Calculated properties

Task: estimate the DFT-HSE06 result for Co substituting for Ni in CaNiN (P42/mmc) (1 in 8) (remark: doubtful).
Answer: total spin moment m_s of the cell 7 Bohr magnetons and largest single-site spin moment (m_max) 1.713 Bohr magnetons